Calculated properties

film of Pt(110) on Cu2SnS3(010) | r2SCAN+rVV10 (remark: this method failed a lab check: work of separation) | ideal work of separation (W_sep) 2.73 J/m^2
film of cubic TaN(100) on Ho(0001) | r2SCAN+rVV10 | ideal work of separation (W_sep) 3.08 J/m^2 | shortest nearest-neighbour distance across the interface 2.25 Å | Φ(TaN) − Φ(Ho) -0.389 eV
F-43m SiGe(110) on Fm-3m SrS(100) | r2SCAN+rVV10 with HSE06 band edges | valence band discontinuity ΔEv (positive if higher in SiGe) 1.91 eV | conduction band discontinuity ΔEc (positive if higher in SiGe) -0.500 eV
film of Ca2SnO4(010) on ScAl3N4(010) [wurtzite (11-20)], lattice match 2 | r2SCAN+rVV10 | ideal work of separation (W_sep) 2.10 J/m^2 | shortest nearest-neighbour distance across the interface 1.78 Å | interface dipole Δ 0.148 eV
InP–Hg0.125Zn0.1875Mg0.6875Se heterointerface on InP(110) | HSE06 with spin–orbit coupling | valence band discontinuity ΔEv (positive if higher in InP) 0.956 eV | calculated bandgap of InP 1.38 eV | calculated bandgap of Hg0.125Zn0.1875Mg0.6875Se 2.50 eV
F-43m GaSb(110) on F-43m InP(110) | r2SCAN+rVV10 | ideal work of separation (W_sep) 1.55 J/m^2 | shortest nearest-neighbour distance across the interface 2.35 Å | interface dipole Δ -0.0738 eV
BaTiO3/LaScO3 on BaTiO3(001) | a dielectric-dependent hybrid with spin–orbit coupling | valence band discontinuity ΔEv (positive if higher in BaTiO3) 0.210 eV | calculated bandgap of BaTiO3 3.19 eV | calculated bandgap of LaScO3 6.20 eV
Hg2GeSe4(001) on an InGaN2(100) [wurtzite (11-20)] substrate | r2SCAN+rVV10 with HSE06 band edges | valence band discontinuity ΔEv (positive if higher in Hg2GeSe4) -0.566 eV | conduction band discontinuity ΔEc (positive if higher in Hg2GeSe4) -1.04 eV
C2/c Nb2O5(100) on Cmc21 Zn2PN3(100) | r2SCAN+rVV10 | ideal work of separation (W_sep) 1.83 J/m^2 | shortest nearest-neighbour distance across the interface 2.01 Å | interface dipole Δ 1.16 eV
film of MnTiO3(0001) on OsP2(010) | r2SCAN+rVV10 | ideal work of separation (W_sep) 0.853 J/m^2 | shortest nearest-neighbour distance across the interface 2.49 Å | interface dipole Δ -0.857 eV
film of TaNi3(001) on LaCuOSe(101) | r2SCAN+rVV10 (remark: this method failed a lab check: work of separation) | ideal work of separation (W_sep) 1.81 J/m^2
P41212 MgAs4(101) on I-42d AgAlS2(110), fit 2 | r2SCAN+rVV10 | ideal work of separation (W_sep) 0.860 J/m^2 | shortest nearest-neighbour distance across the interface 2.31 Å | interface dipole Δ -0.821 eV